Calculated properties

At the r2SCAN meta-GGA level, Y3Mg3PdSi2 (yttrium magnesium palladium silicide) (No. 189) shows an elastic constant (C11) of 135 GPa, an elastic constant (C12) of 35.1 GPa, an elastic constant (C13) of 56.9 GPa, an elastic constant (C33) of 126 GPa and an elastic constant (C44) of 72.6 GPa.

According to HSE06 hybrid DFT, K2Fe(TeO4)2·2H2O (No. 2) has a calculated least direct gap of 1.68 eV and a calculated band gap with spin-orbit coupling of 1.67 eV.